surface reaction SiHF_ads → SiF_ads + H_ads on NiSi(111), Ni/Si termination / harmonic transition-state theory on rev-vdW-DF2 (remark: this method missed its lab check on barriers; the surface itself rearranges) / 200 °C forward rate constant, log10(k/s⁻¹) 8.9 / 300 °C forward rate constant, log10(k/s⁻¹) 9.6 / 400 °C forward rate constant, log10(k/s⁻¹) 10.0 / lg(k_rev/s⁻¹) at 300 °C, site-normalised, unit coverages 3.1
reaction Al(iPr-amd)(C2H5)* → Al(C2H5)* + iPr-amd* on Al-terminated θ-CuAl2(001), iPr-amd: N,N'-diisopropylacetamidinate / harmonic transition-state theory on RPBE//rev-vdW-DF2 (remark: DFT didn't follow the whole path) / 200 °C forward rate constant, log10(k/s⁻¹) 4.3 / 300 °C forward rate constant, log10(k/s⁻¹) 6.0 / 400 °C forward rate constant, log10(k/s⁻¹) 7.2 / lg(k_rev/s⁻¹) at 300 °C, site-normalised, unit coverages 0.3
α-cristobalite SiO₂(101) surface with 4.9 single silanol groups per nm², band of the Mo-O stretch of OH bonded to Mo (mixed with the motion of the slab's own bonds; one mode per cell) at the reacting site after the step O-MoCl4* + H2O → O-MoCl3(OH)* + HCl (earlier: MoCl5 binds at O-H and loses Cl as HCl), 1.6 nm² supercell / r2SCAN+rVV10 (remark: such values missed their lab check in r2SCAN+rVV10; the product may have lower forms; less sure, as it couples to atoms that were held) / harmonic frequency 726 cm-1
gas-phase reaction SnCl(OiPr)3 → Sn(OiPr)3 + Cl / PBE0-D3(BJ) / Sn-Cl bond distance to the departing ligand in the reactant complex 2.326 Å / total bond order to the leaving ligand (Wiberg-Mayer analysis) 0.78 / relaxed force constant of the dissociating bond 212 N/m / total Bader charge of the departing ligand in the reactant complex -0.59 e / unrelaxed electronic dissociation energy 387 kJ mol⁻¹
reaction HCl + Ge(OH)₂(GeH₃)₂ → GeH₄ + GeCl(OH)₂(GeH₃) in aqueous solution, 1 M in pure H2O, no dissociation, no explicit solvent waters / ωB97M-V/C-PCM//B3LYP-D4 (remark: checked against only a few measurements) / ΔG of reaction (25 °C) -59.6 kJ mol⁻¹
bare W(110) slab, H2 adsorbed on a full inhibitor layer of trimethoxy(propyl)silane (bound by Si(nPr)(OMe)3 → SiC5H13O2* + CH2O* + ½ H2; 2.0 per nm²), in-plane cell area 1.48 nm², pressure of the gas 10 Pa / transition-state theory on rev-vdW-DF2//r2SCAN+rVV10 (remark: r2SCAN+rVV10 missed its lab check on layers' densities and losses; the reference surface relaxed to a lower form) / base-10 logarithm of the equilibrium fractional coverage of the intact adsorbate at 250 °C, without reactions -6.8
the reaction Ru(C6H6)(chd)* → Ru(cyclo[CH2CHCHCHCHCH])(C6H6)* + H* on Ru(0001) precovered with 7.5 NH per nm², 1.59 nm² cell, chd: 1,3-cyclohexadiene / rev-vdW-DF2 (remark: this method missed its lab check on clean surfaces' barriers; any barrier to entering the layer is left out) / ETS relative to the gas-phase reactant 0.04 eV
isolated neutral Rh–Bi diatomic system, spin-polarized (unrestricted), lowest state found / scalar-relativistic r2SCAN (remark: spin-contaminated, so the true ground state's may differ) / 2M_S at R = 0.6 Å 0.00
cluster of 3 Zn atoms on the bare monoclinic HfO₂(1̄11) surface, lowest-energy structure found, unreacted with the surface / PBEsol (remark: the same calculation in r2SCAN+rVV10 missed its lab check) / per-atom dissociation energy of the supported cluster into isolated adatoms 0.26 eV / E_detach (one atom to an isolated adatom) 0.59 eV / excess energy per atom relative to the bulk metal 0.95 eV / per-atom atomization energy of the supported cluster, to free atoms and the bare surface 0.64 eV
reaction Al(CH3CH(CH2)CH3)2* → Al(CH3CH(CH2)CH3)* + CH3CH(CH2)CH3* on Al-terminated Al3Ti(110) / rev-vdW-DF2 (remark: this method missed its lab check; no saddle was found on the path) / E_max(proposed path) − E(adsorbed reactant) 0.01 eV
amorphous InGaZnO4 of low density (5.53 g/cm³), O atom (bonded to 1 In, 1 Ga and 1 Zn; 3.89 Å from the defect) at interstitial H (charge -1; as a hydroxyl; nearest metals Zn at 2.4 Å, Zn at 2.5 Å, Zn at 2.6 Å, In at 3.3 Å and Ga at 3.4 Å) / LAK on r2SCAN geometries (remark: such values missed their lab check; a learned potential made the glass; it may ionize in a larger cell; metals trap two of the electrons, and in HSE06 such forms are almost never as stable as charge +1; includes a lasting rearrangement of the glass; the sign means little, as η is near 1) / ¹⁷O quadrupolar coupling constant C_Q -4.91 MHz
gas-phase dissociative ionization e⁻ + Al(MeCp)Me → AlMe⁺ + MeCp + 2 e⁻ / CCSD(T)//ωB97X-D3(BJ) (remark: not checked against measurements) / thermochemical onset at 0 K 9.76 eV